r2SCAN+U shifted to the HSE06 gap gives SrMg14FeO16 in Pmmm a refractive index at long wavelengths of 1.77, an electronic permittivity of 3.13, a refractive index at 589 nm of 1.79, a birefringence at long wavelengths of 0.021, a birefringence at 589 nm of 0.023 and a Abbe number of 46.

r2SCAN+rVV10 shifted to the HSE06 gap gives Rb2NaLaBr6 in P21/c a refractive index at long wavelengths of 1.71, an electronic permittivity of 2.91, a refractive index at 589 nm of 1.74, a birefringence at long wavelengths of 0.006, a birefringence at 589 nm of 0.006 and a Abbe number of 36.

r2SCAN+rVV10 shifted to the HSE06 gap gives RbKPdSe2 in Imm2 a refractive index at long wavelengths of 2.40, an electronic permittivity of 5.76, a refractive index at 589 nm of 2.72, a birefringence at long wavelengths of 0.754, a birefringence at 589 nm of 1.170 and an onset of direct absorption at 1 per μm of 2.45 eV.

r2SCAN+rVV10 shifted to the HSE06 gap predicts that Cu3(SeO3)2I2 in C2/m has a refractive index at long wavelengths of 2.25, an electronic permittivity of 5.08, a refractive index at 589 nm of 2.55, a birefringence at long wavelengths of 0.530, a birefringence at 589 nm of 0.858 and an onset of direct absorption at 1 per μm of 2.44 eV.

r2SCAN shifted to the HSE06 gap predicts that LiPuO2(AsO4) in P-1 has a refractive index at long wavelengths of 1.82, an electronic permittivity of 3.33, a refractive index at 589 nm of 1.86, a birefringence at long wavelengths of 0.069, a birefringence at 589 nm of 0.057 and a Abbe number of 27.

r2SCAN+rVV10 shifted to the HSE06 gap predicts that C8H6Br2O in P2_12_12_1 has a refractive index at long wavelengths of 1.84, an electronic permittivity of 3.37, a refractive index at 589 nm of 1.90, a birefringence at long wavelengths of 0.298, a birefringence at 589 nm of 0.349 and a Abbe number of 18.

r2SCAN+rVV10 shifted to the HSE06 gap predicts that NaLiHg2Cl6 in R-3 has a refractive index at long wavelengths of 1.87, an electronic permittivity of 3.51, a refractive index at 589 nm of 1.92, a birefringence at long wavelengths of 0.215, a birefringence at 589 nm of 0.247 and a Abbe number of 23.

r2SCAN shifted to the HSE06 gap predicts that CuAl2Cr3Se8 in R3m has a refractive index at long wavelengths of 3.04, an electronic permittivity of 9.23, a refractive index at 589 nm of 3.93, a birefringence at long wavelengths of 0.017, a birefringence at 589 nm of 0.758 and an onset of direct absorption at 1 per μm of 1.81 eV.

r2SCAN+rVV10 shifted to the HSE06 gap predicts that Rb4LaNd3Se8 in R-3m has a refractive index at long wavelengths of 2.27, an electronic permittivity of 5.14, a refractive index at 589 nm of 2.43, a birefringence at long wavelengths of 0.123, a birefringence at 589 nm of 0.171 and an onset of direct absorption at 1 per μm of 3.17 eV.

r2SCAN+U shifted to the HSE06 gap gives Mn2Am3Sb3O14 in R-3m a refractive index at long wavelengths of 2.07, an electronic permittivity of 4.30, a refractive index at 589 nm of 2.25, a birefringence at long wavelengths of 0.052, a birefringence at 589 nm of 0.147 and an onset of direct absorption at 1 per μm of 2.23 eV.

r2SCAN+rVV10 shifted to the HSE06 gap predicts that C11H11NO2 in P2_1/m has a refractive index at long wavelengths of 1.76, an electronic permittivity of 3.10, a refractive index at 589 nm of 1.81, a birefringence at long wavelengths of 0.421, a birefringence at 589 nm of 0.496 and a Abbe number of 20.

r2SCAN shifted to the HSE06 gap gives B4PoO8 in C2/c a refractive index at long wavelengths of 1.95, an electronic permittivity of 3.81, a refractive index at 589 nm of 1.98, a birefringence at long wavelengths of 0.090, a birefringence at 589 nm of 0.097 and a Abbe number of 42.

r2SCAN+rVV10 shifted to the HSE06 gap predicts that C22H28I2N4O2PtS2 in P-1 has a refractive index at long wavelengths of 1.87, an electronic permittivity of 3.49, a refractive index at 589 nm of 1.94, a birefringence at long wavelengths of 0.217, a birefringence at 589 nm of 0.240 and a Abbe number of 15.

r2SCAN+rVV10 shifted to the HSE06 gap gives SnPO3F in P2_1/c a refractive index at long wavelengths of 1.78, an electronic permittivity of 3.15, a refractive index at 589 nm of 1.81, a birefringence at long wavelengths of 0.050, a birefringence at 589 nm of 0.058 and a Abbe number of 34.

r2SCAN+rVV10 shifted to the HSE06 gap predicts that LaAgTeSe in P2_1/c has a refractive index at long wavelengths of 3.17, an electronic permittivity of 10.0, a refractive index at 589 nm of 3.73, a birefringence at long wavelengths of 0.198, a birefringence at 589 nm of 0.238 and an onset of direct absorption at 1 per μm of 1.29 eV.

r2SCAN+U shifted to the HSE06 gap gives In2VF6 in P21/c a refractive index at long wavelengths of 2.49, an electronic permittivity of 6.22, a refractive index at 589 nm of 1.58, a birefringence at long wavelengths of 1.601, a birefringence at 589 nm of 1.069 and an onset of direct absorption at 1 per μm of 1.03 eV.

r2SCAN shifted to the HSE06 gap+SOC gives Pb2(HF2)F3 in Cmcm a refractive index at long wavelengths of 1.57, an electronic permittivity of 2.48, a refractive index at 589 nm of 1.60, a birefringence at long wavelengths of 0.023, a birefringence at 589 nm of 0.030 and a Abbe number of 28.

When K2Fe(SO4)2·6H2O (P21/c) is measured, the refractive index is 1.476 (at 589 nm) and the size of the birefringence is 0.021 (monoclinic Tutton's salt, single crystal, at 589 nm). r2SCAN+U shifted to the HSE06 gap predicts that K2Fe(SO4)2·6H2O Tutton salt has a refractive index at long wavelengths of 1.52, an electronic permittivity of 2.30, a refractive index at 589 nm of 1.53, a birefringence at long wavelengths of 0.014, a birefringence at 589 nm of 0.014 and a Abbe number of 74.

r2SCAN+rVV10 shifted to the HSE06 gap predicts that Cs2OsS4 in P2_1/m has a refractive index at long wavelengths of 2.40, an electronic permittivity of 5.76, a refractive index at 589 nm of 2.63, a birefringence at long wavelengths of 0.188, a birefringence at 589 nm of 0.551 and an onset of direct absorption at 1 per μm of 1.46 eV.

r2SCAN shifted to the HSE06 gap+SOC gives NaPbBiS3 in P2_1/m a refractive index at long wavelengths of 3.32, an electronic permittivity of 11.0, a refractive index at 589 nm of 4.27, a birefringence at long wavelengths of 0.166, a birefringence at 589 nm of 0.203 and an onset of direct absorption at 1 per μm of 1.35 eV.

r2SCAN+rVV10 shifted to the HSE06 gap gives Pb2PdCl6 in P2_1/c a refractive index at long wavelengths of 2.17, an electronic permittivity of 4.72, a refractive index at 589 nm of 2.29, a birefringence at long wavelengths of 0.061, a birefringence at 589 nm of 0.108 and a Abbe number of 9.4.

r2SCAN shifted to the HSE06 gap predicts that Bi5TiNbWO15 in C2 has a refractive index at long wavelengths of 2.36, an electronic permittivity of 5.57, a refractive index at 589 nm of 2.45, a birefringence at long wavelengths of 0.047, a birefringence at 589 nm of 0.056 and a Abbe number of 22.

r2SCAN+rVV10 shifted to the HSE06 gap gives VOF3 in Pca2_1 a refractive index at long wavelengths of 1.72, an electronic permittivity of 2.95, a refractive index at 589 nm of 1.75, a birefringence at long wavelengths of 0.276, a birefringence at 589 nm of 0.294 and a Abbe number of 32.

r2SCAN shifted to the HSE06 gap predicts that RaSnTeO6 in P312 has a refractive index at long wavelengths of 1.79, an electronic permittivity of 3.20, a refractive index at 589 nm of 1.81, a birefringence at long wavelengths of 0.022, a birefringence at 589 nm of 0.023 and a Abbe number of 43.

r2SCAN+U shifted to the HSE06 gap predicts that LiMn2(PO4)2 in P2_1 has a refractive index at long wavelengths of 2.39, an electronic permittivity of 5.73, a birefringence at long wavelengths of 0.792, a birefringence at 589 nm of 1.591, an onset of direct absorption at 1 per μm of 1.17 eV and a computed onset above band gap of 0.28 eV.

r2SCAN shifted to the HSE06 gap predicts that Cu(HSeO3)2 in P21/c has a refractive index at long wavelengths of 1.77, an electronic permittivity of 3.13, a refractive index at 589 nm of 1.80, a birefringence at long wavelengths of 0.127, a birefringence at 589 nm of 0.145 and a Abbe number of 35.

r2SCAN+rVV10 shifted to the HSE06 gap gives RbGaCl3 in P21/c a refractive index at long wavelengths of 1.68, an electronic permittivity of 2.82, a refractive index at 589 nm of 1.71, a birefringence at long wavelengths of 0.010, a birefringence at 589 nm of 0.009 and a Abbe number of 33.

r2SCAN+U shifted to the HSE06 gap predicts that Li2MnV(PO4)2F2 in P-1 has a refractive index at long wavelengths of 1.76, an electronic permittivity of 3.08, a refractive index at 589 nm of 1.87, a birefringence at long wavelengths of 0.266, a birefringence at 589 nm of 0.496 and an onset of direct absorption at 1 per μm of 2.55 eV.

As measured, Te3Cl2 (P21/c) has an electronic permittivity of 6. r2SCAN+rVV10 shifted to the HSE06 gap predicts that Te3Cl2 in P2_1/c has a refractive index at long wavelengths of 3.11, an electronic permittivity of 9.67, a refractive index at 589 nm of 4.81, a birefringence at long wavelengths of 0.829, a birefringence at 589 nm of 2.875 and an onset of direct absorption at 1 per μm of 1.99 eV.

r2SCAN+rVV10 shifted to the HSE06 gap gives WMo2Te4Se2 in P3m1 a refractive index at long wavelengths of 3.73, an electronic permittivity of 13.9, a refractive index at 589 nm of 4.50, a birefringence at long wavelengths of 0.822, a birefringence at 589 nm of 1.259 and an onset of direct absorption at 1 per μm of 1.47 eV.

r2SCAN+rVV10 shifted to the HSE06 gap gives C4H11AuBIN2 in P-1 a refractive index at long wavelengths of 1.89, an electronic permittivity of 3.57, a refractive index at 589 nm of 2.04, a birefringence at long wavelengths of 0.142, a birefringence at 589 nm of 0.398 and an onset of direct absorption at 1 per μm of 2.61 eV.

r2SCAN+U shifted to the HSE06 gap gives Co2Mn3O8 in Pmn2_1 a refractive index at long wavelengths of 2.52, an electronic permittivity of 6.35, a refractive index at 589 nm of 2.78, a birefringence at long wavelengths of 0.184, a birefringence at 589 nm of 0.260 and an onset of direct absorption at 1 per μm of 2.44 eV.